CdF2·2H2O (#119) by hybrid DFT (HSE06) => calculated band gap 5.62 eV
HfCuGa (#216) by DFT (r2SCAN) => calculated band gap 0.00 eV